Simulation summary

| crystal | symmetry | case | functional | remark | M_tot per cell [Bohr magnetons] | max. atomic spin moment m_s [Bohr magnetons] |
|---|---|---|---|---|---|---|
| Ta2MnSe4 | No. 2 | neutral Ta-site vacancy (VTa), 28-atom simulation cell | HSE06 | - | 0.575 | 4.366 |
| tetragonal MnV2O4 | No. 141 | Co substituting for vanadium (Co_V), 1 out of 8 | HSE12s | not the ground state | 36 | 4.297 |